Simulation summary

Within Hartree-Fock, PbHg2ZnTe4 (space group R3m, rhombohedral) is found to have a computed energy band gap of 5.93 eV.
Within r²SCAN, Ca4As2HBr (space group R3m, rhombohedral) (R3m ordering, 20% unlike pairs) is found to have a mass per unit volume of 3.118 g/cm^3 and a mean nearest-neighbour distance of 2.824 Å.
Ge2ZrTiO6 (space group Pm) (on the lattice of Ge2HfZrO6) was studied in HSE, where its computed energy band gap equals 3.46 eV.
Ag3Cu3P2S8 (space group P1) was studied in HSE, where its volume equals 19.5 A^3/atom.
Sb2Te3 (antimony telluride) (space group R-3c, rhombohedral) was studied in r²SCAN-L, where its 589 nm reflectivity equals 66.13 %, its RI at 589 nm equals 3.834, its k at 589 nm equals 4.681, its RI at 193 nm equals 1.091 and its k at 193 nm equals 1.496. Experimentally, Sb2Te3 (trigonal, R-3m) has a refractive index of 9.
NbAlRu (space group Pmma, orthorhombic) was studied in PET-OMAD-S (machine-learned potential) (remark: without LO-TO splitting), where its highest phonon wavenumber at q = 0 (without LO–TO splitting) equals 353 1/cm.
Within MS-PBEl, 1T-niobium diselenide (space group P-3m1, trigonal) (+2.4% uniaxial deformation along [1-100]) is found to have a density of states within about 0.2 eV of the Fermi energy of 0.615 states/eV per atom and an average Fermi velocity of 4.432 10⁵ m/s.
Within GGA-PBEsol, BaScGa2O6 (space group R-3, rhombohedral) is found to have a heat of formation of -2.35 eV per atom.
Within HSE, TaPtNi2 (space group P4/mmm) is found to have a compression modulus of 255 GPa.
Within OFR2, Co7Al (space group Fm-3m, cubic) is found to have a total magnetic moment per atom of 1.31 μB/atom.
TaRh (space group Pmma, orthorhombic) was studied in v2-sregTM, where its density of states within about 0.4 eV of the Fermi energy equals 0.819 states/eV per atom.
Within vdW-DF3-opt2, L10 AuCu (+0.8% uniaxial deformation along [110]) (remark: doubtful) is found to have an average Fermi velocity of 9.648 10⁵ m/s.